First-principles data

1. ZnInGaO4 (R3m), interstitial Li, ordered model, charge +1, no free-carrier scattering, 1e20 defects/cm³, 300 K, relaxation-time approximation: r2SCAN + T-matrix and Boltzmann transport (remark: this method missed its lab check on dopants that give free carriers; the defect's scattering is probably a little low; the real, disordered material conducts heat much less well) phonon MFP Λ at κ_cum/κ_L = 50% 210 nm